DFT (r2SCAN) predicts that Co5GaMn6 in No. 47 has a highest magnetic moment on any atom of 3.37 Bohr magnetons, a spontaneous magnetization of 1.48 T, a magnitude of the spin polarisation of the Fermi-level density of states of 22 % and an energy change from FM to the most stable non-FM ordering of -121 meV per magnetic atom.
DFT (r2SCAN) predicts that Co2KSe3 in No. 63 has a highest magnetic moment on any atom of 2.15 Bohr magnetons, a spontaneous magnetization of 0.00 T, a magnitude of the spin polarisation of the Fermi-level density of states of 0.00 % and an energy change from FM to the most stable non-FM ordering of -109 meV per magnetic atom.
DFT (r2SCAN) predicts that Fe2Ge3Mn3 in No. 193 has a highest magnetic moment on any atom of 3.47 Bohr magnetons, a spontaneous magnetization of 1.55 T, a magnitude of the spin polarisation of the Fermi-level density of states of 32 % and an energy change from FM to the most stable non-FM ordering of 33 meV per magnetic atom.
r2SCAN+U predicts that double perovskite MnNiO6Sc2 has a highest magnetic moment on any atom of 2.65 Bohr magnetons, a spontaneous magnetization of 0.59 T and an energy change from FM to the most stable non-FM ordering of 1 meV per magnetic atom.